DFT results

Task: estimate the r2SCAN meta-GGA result for an O atom (bonded to 1 In, 1 Ga and 1 Zn; 2.48 Å from the defect) at interstitial H (charge -1; as H on metal; nearest metals Ga at 1.6 Å, Zn at 1.8 Å, Zn at 2.5 Å, Ga at 2.6 Å and Zn at 2.7 Å) in amorphous InGaZnO4 (cooled at 3 K/ps) (remark: such values missed their lab check; a learned potential made the glass; usually not the lowest form at this charge).
Answer: ¹⁷O NMR quadrupolar coupling parameter C_Q 3.00 MHz and ηQ 0.40